Simulation summary

As1 K2 Na1 in P6₃/mmc; r2SCAN+rVV10; volume 31.6 Å³/atom
Ag1 Ga5 Sc6 in Cmmm; r2SCAN meta-GGA; absorption of a small sphere in water (400 to 700 nm) 15 μm²/μm³; absorption of a small sphere in water (700 to 1350 nm) 3.7 μm²/μm³
As1 Cu2 Sb1 Sr1 in P4/nmm; r2SCAN meta-GGA; unscreened plasma energy of free electrons 4.59 eV; least unscreened plasma energy over polarisations 2.60 eV; lowest plasmon 14.11 eV; sunlight absorbed by an opaque piece 47 %; daylight through a 10 nm film 50 %; width of hyperbolic range 0.18 eV
Am1 C1 Cl1 N2 in P2₁/m; r2SCAN meta-GGA; net moment 1.20 μB/atom
Ce1 Na2 S4 Sb1 in P2/m; r2SCAN meta-GGA; mean electron mass 0.47 m_e
Cu2 Mg8 Rh1 in C2/m; r2SCAN meta-GGA; volume 18.2 Å³/atom
Cu5 Pt1 Zn6 in Immm; r2SCAN meta-GGA; electrons per atom (filled shells, Pt 5d) 9.4; band centre from the Fermi level (filled shells, Pt 5d) -3.65 eV; electrons per atom (filled shells, Cu 3d) 9.8; band centre from the Fermi level (filled shells, Cu 3d) -3.35 eV; electrons per atom (filled shells, Zn 3d) 10; band centre from the Fermi level (filled shells, Zn 3d) -7.73 eV
As1 Br3 Ca6 N2 in C2/m; r2SCAN shifted to the HSE06 gap; refractive index at long wavelengths 2.20; electronic permittivity 4.83; refractive index at 589 nm 2.33; birefringence at long wavelengths 0.009; birefringence at 589 nm 0.033; Abbe number 10